| Crystal | Space group | System | Theory | Remark | Result |
|---|---|---|---|---|---|
| Ba3Ag3AuIn2 | Cm | - | HSE06 | - | electronic density of states near the Fermi level (within about 0.2 eV) 0.501 states/eV per atom |
| Y2BiO2 | I4/mmm | +1.2% uniaxial strain along [100] | HSE06 | - | electronic density of states near the Fermi level (within about 0.2 eV) 0.104 states/eV per atom |
| Ba2Au6SiGe | P4mm | at 2 GPa | mBEEF | doubtful: the k-mesh, or the interpolation on it, may be too coarse | electronic density of states near the Fermi level (within about 0.2 eV) 0.452 states/eV per atom |
| cubic SrNbO3 | - | - | PBEsol | - | electronic density of states near the Fermi level (within about 0.2 eV) 0.237 states/eV per atom |
| CrRh5 | P4/mmm | +2.4% uniaxial strain along [100], other dimensions held | PBEsol | - | electronic density of states near the Fermi level (within about 0.2 eV) 1.181 states/eV per atom; E_strain 11.97 meV atom⁻¹; uniaxial stress σ (positive in tension) 11.86 GPa |
| AlB2-type HfB2 | P6/mmm | +2% uniaxial strain along [0001] | WC | - | electronic density of states near the Fermi level (within about 0.2 eV) 0.101 states/eV per atom |
| Mn | P63/mmc | at 15 GPa | PBEsol | - | electronic density of states near the Fermi level (within about 0.2 eV) 1.248 states/eV per atom |
| Sc3HfN4 | Cmmm | -2% uniaxial strain along [001] | TM | - | electronic density of states near the Fermi level (within about 0.2 eV) 0.140 states/eV per atom |
| Cu2SnSb | P-6m2 | on the lattice of Ni2SnSb | HSE06 | - | electronic density of states near the Fermi level (within about 0.2 eV) 0.289 states/eV per atom |
| Zr3TiNb2Ge4 | Amm2 | +2.25% shear strain between [001] and [010] | r2SCAN | - | electronic density of states near the Fermi level (within about 0.2 eV) 0.444 states/eV per atom; E_strain 2.766 meV atom⁻¹; τ_shear 2.156 GPa |
| CoNb6 | I4/mmm | -0.75% uniaxial strain along [001] | WC | - | electronic density of states near the Fermi level (within about 0.2 eV) 1.048 states/eV per atom |
| BaSr2Ag4 | Immm | - | HISS | - | electronic density of states near the Fermi level (within about 0.2 eV) 0.434 states/eV per atom |
| Hf4Si2CO | P-3m1 | - | optB86b-vdW | - | electronic density of states near the Fermi level (within about 0.2 eV) 0.353 states/eV per atom |
| Cd3MgO | Pm-3m | - | OFR2 | - | electronic density of states near the Fermi level (within about 0.2 eV) 0.375 states/eV per atom |
| VFeGa | I4mm | - | r2SCAN | - | electronic density of states near the Fermi level (within about 0.2 eV) 0.500 states/eV per atom; average band velocity magnitude at E_F 2.215 10⁵ m/s; shear modulus (VRH average) 95.16 GPa; Hill Young's modulus E_H 246.6 GPa; elastic constant C11 334.7 GPa; elastic constant C12 119.0 GPa |
| LaCoIn5 | P4/mmm | +1.5% shear strain between [100] and [001] | r2SCAN | - | electronic density of states near the Fermi level (within about 0.2 eV) 0.369 states/eV per atom; E_strain 0.545 meV atom⁻¹; τ_shear 0.499 GPa |
| ScCuO3 | R-3c | on the lattice of GdCuO3 | PBEsol+U | - | electronic density of states near the Fermi level (within about 0.2 eV) 0.320 states/eV per atom |
| Ca3TaO6 | C2/m | +1.5% biaxial strain in the (100) plane | AM05 | - | electronic density of states near the Fermi level (within about 0.2 eV) 0.926 states/eV per atom; E_strain 3.661 meV atom⁻¹; half-trace of the in-plane stress tensor (compression negative) 2.983 GPa |
| Cr4N | Pm-3m | - | WC | - | electronic density of states near the Fermi level (within about 0.2 eV) 1.256 states/eV per atom |
| WNi3 | P63/mmc | - | HSE06 | - | electronic density of states near the Fermi level (within about 0.2 eV) 0.527 states/eV per atom |
| MnCo3Pt2Ni2 | P-4m2 | at 8 GPa | r2SCAN+rVV10 | - | electronic density of states near the Fermi level (within about 0.2 eV) 0.552 states/eV per atom; spin polarisation near the Fermi level -50.26 %; maximum local spin moment 3.691 μ_B |
| AgSnAs | C2 | - | PBEsol | - | electronic density of states near the Fermi level (within about 0.2 eV) 0.335 states/eV per atom |
| MoPtPdCu | F-43m | on the lattice of CoPtPdCu | PBEsol | - | electronic density of states near the Fermi level (within about 0.2 eV) 1.003 states/eV per atom; average band velocity magnitude at E_F 2.518 10⁵ m/s |
| TiBi2ScO6 | R3 | - | optPBE-vdW | - | electronic density of states near the Fermi level (within about 0.2 eV) 0.264 states/eV per atom |
| Zr6FeGaSn | P-6 | -3% biaxial strain in the (0001) plane, other dimensions held | mBEEF | - | electronic density of states near the Fermi level (within about 0.2 eV) 1.057 states/eV per atom; E_strain 32.75 meV atom⁻¹; half-trace of the in-plane stress tensor (compression negative) -8.912 GPa |
| AgCoCu2Al6 | P3m1 | - | LAK | - | electronic density of states near the Fermi level (within about 0.2 eV) 0.180 states/eV per atom |
| Cr2Hf2C3 | R3m | - | TASK | doubtful: the average over energy may be far from the value at the Fermi level itself, and can even change the other way | electronic density of states near the Fermi level (within about 0.2 eV) 0.214 states/eV per atom |
| BaNbP2 | R-3m | - | r2SCAN | - | electronic density of states near the Fermi level (within about 0.2 eV) 0.612 states/eV per atom; average band velocity magnitude at E_F 3.696 10⁵ m/s |
| Ti2Co3Ni2Al3 | P4mm | at 2 GPa | PBEsol+SOC | - | electronic density of states near the Fermi level (within about 0.2 eV) 0.783 states/eV per atom; maximum local spin moment 0.061 μ_B; largest magnitude of the atomic orbital moment μ_L 0.002 μ_B |
| NaGaBi | C2/m | - | r2SCAN | - | electronic density of states near the Fermi level (within about 0.2 eV) 0.065 states/eV per atom |
| SrAuAs | P-6m2 | +0.8% biaxial strain in the (0001) plane | v2-sregTM | - | electronic density of states near the Fermi level (within about 0.2 eV) 0.079 states/eV per atom |
| ZnCdSb8 | P-1 | - | HSE06 | doubtful | electronic density of states near the Fermi level (within about 0.2 eV) 0.194 states/eV per atom |